DFT results

crystal & symmetry & case & functional & remark & result \\
\hline
orthorhombic ordered ScSe$_{0.75}$S$_{0.25}$ & Cmmm, #65 & - & DFT-r2SCAN & - & Wulff shape elongation 1.01; flatness of the equilibrium crystal shape 1.01; proportion of the equilibrium particle surface occupied by the dominant facet type 67 %; average surface energy of the equilibrium crystal shape 0.541 J/m2; 5 nm particle formation energy -1.792 eV per atom; Wulff crystal sphericity 0.81 \\
triclinic CuAl$_{15}$Sn$_{8}$O$_{32}$ & P1, #1 & - & DFT-r2SCAN & - & shear modulus G 36 GPa; elastic modulus 93 GPa \\
NiGeO3 & R-3 & - & DFT-HSE06 & - & V/N 10 Å^3/atom \\
rhombohedral ordered HgTe$_{0.2}$Se$_{0.8}$ & R3m, #160 & - & r2SCAN+rVV10 & - & Wulff shape elongation 1.03; flatness of the equilibrium crystal shape 1; proportion of the equilibrium particle surface occupied by the dominant facet type 51 %; average surface energy of the equilibrium crystal shape 0.282 J/m2; 5 nm particle formation energy -0.136 eV per atom; Wulff crystal sphericity 0.90 \\
monoclinic Ti$_{3}$Se$_{3}$S & Cm, #8 & - & r2SCAN+rVV10 & - & shear modulus G 50 GPa; elastic modulus 123 GPa \\
LaNi2Zn3 & P6/mmm & - & DFT-r2SCAN & - & compression modulus 106 GPa \\
monoclinic BiSbTe$_{3}$ & P2/m, #10 & Mg at an interstitial site & the study of a defect (r2SCAN+rVV10, against HSE06's band edges) & - & defect formation energy (DFE) with E$_{F}$ at the center of the band gap, under defect-favoring growth conditions 0.98 eV; interstitial E$_{f}$ at E$_{F}$ = E$_{g}$/2 (elemental chemical potential) -0.86 eV \\
tetragonal ZrVO$_{4}$ & I4$_{1}$/a, #88 & element: O & r2SCAN+U & - & energy to create one oxygen vacancy on a crystal facet 4.00 eV \\
orthorhombic Pr$_{3}$CuSi$_{2}$ (100) & Pnma, #62 & - & DFT-r2SCAN & - & surface energy γ 1.0 J/m2 \\
hexagonal Pt2SnTb & P63/mmc, #194 & - & DFT-r2SCAN & 4f moments left out & net spin moment 0.0 μB/atom \\
triclinic AuVP$_{2}$Se$_{6}$ & P1, #1 & - & r2SCAN+rVV10 & - & crystallographic density D$_{x}$ 5.54 g/cm^3; cohesive energy 3.50 eV per atom \\
PtB & R-3m & interstitial N & DFT-r2SCAN & with the framework broken & E$_{bind}$ (single N interstitial) -1.35 eV \\